Computed values

MoPt2W in P4/mmm, No. 123 was studied in r2SCAN, where its lowest zone-centre optic mode frequency (negative when imaginary) equals 91.65 1/cm.
Within LDA, Cr2Pt in Fd-3m, No. 227 is found to have a lowest zone-centre optic mode frequency (negative when imaginary) of 123.0 1/cm.
V6WMo in Amm2 was studied in PBEsol, where its lowest zone-centre optic mode frequency (negative when imaginary) equals 152.9 1/cm, its dimensionless electron–phonon coupling λel-ph equals 0.704 and its mean free path le of conduction electrons at 300 K equals 3.302 nm.
Within HSEsol, PtZnZr in P-62m, No. 189 is found to have a lowest zone-centre optic mode frequency (negative when imaginary) of 96.59 1/cm.
AgNi4Sb in C2/m, No. 12 was studied in PBEsol, where its lowest zone-centre optic mode frequency (negative when imaginary) equals 46.52 1/cm.
Within PBEsol, Ru2V3W in P4/mmm, No. 123 is found to have a lowest zone-centre optic mode frequency (negative when imaginary) of 111.5 1/cm, a phonon-limited basal-plane resistivity at 300 K of 55.12 micro-ohm cm, a phonon-limited resistivity along the c axis at 300 K of 58.05 micro-ohm cm, a dimensionless electron–phonon coupling λel-ph of 1.040 and a mean free path le of conduction electrons at 300 K of 3.445 nm.
Within r2SCAN, TaNb3Mo4 in Pmmm (+1.6% uniaxial strain along [010], other dimensions held) is found to have a lowest zone-centre optic mode frequency (negative when imaginary) of 91.84 1/cm.
S2Ti in P4_2/mnm, No. 136 was studied in optB86b-vdW, where its lowest zone-centre optic mode frequency (negative when imaginary) equals 39.19 1/cm.